First-principles data

With r2SCAN, we obtain for the (11-20) facet of AuAg₄In (#156) (7.4 Å film) a surface energy of 0.78 J/m².